Calculated properties

At the HSEsol level, the (001) surface plane of TaNbWMo3 (P2_1/m, No. 11) (8.5 Å slab) (remark: doubtful: it includes the strain energy of another functional's geometry) shows an E_surf of 3.88 J/m2.